First-principles data

When the (111) surface of Mn3AuN (space group Pm-3m) (ending in Mn3Au over N) is calculated with DFT (r2SCAN), the work function Φ is 4.5 eV. We ran DFT (r2SCAN) on a (101) slab of FePt<sub>4</sub> intermetallic (space group I4/m) (outermost layer Pt, subsurface Pt and Pt) and found that its work function Φ is 5.5 eV. When a (101) slab of Y<sub>4</sub>Ni<sub>3</sub>Pt intermetallic (space group Pm) (outermost layer half a plane of Y, subsurface Y, Ni and Ni) is calculated with DFT (r2SCAN), the work function Φ is 2.9 eV. When a (001) slab of ZrNb<sub>5</sub> intermetallic (space group Cmmm) (outermost layer 3 Nb, subsurface ZrNb<sub>2</sub>) is calculated with DFT (r2SCAN), the work function Φ is 4.6 eV. We ran DFT (r2SCAN) on a (101) slab of yttrium zirconium arsenide YZrAs (space group I4/mmm) (outermost layer As, subsurface Zr) and found that its work function Φ is 3.9 eV. We ran DFT (r2SCAN) on a (100) slab of V<sub>6</sub>PtGa intermetallic (space group Pm-3) (outermost layer V<sub>2</sub>Ga, subsurface V) and found that its work function Φ is 4.4 eV. We ran DFT (r2SCAN) on a (021) slab of magnesium palladium silicide Mg<sub>5</sub>Pd<sub>6</sub>Si (space group Cmmm) (outermost layer half a plane of Pd, subsurface Mg, Pd and Mg) and found that its work function Φ is 3.8 eV. When a (10-11) slab of Th<sub>7</sub>Ir<sub>3</sub> intermetallic (space group P6<sub>3</sub>mc) (outermost layer Th (out of 3 Th), subsurface Th) is calculated with DFT (r2SCAN), the work function Φ is 2.9 eV.